Computed values

Within PW91, CrTaC2(10-10) [R-3m, rhombohedral] (4.4 Å thick) is found to have a vacuum work function of 3.89 eV.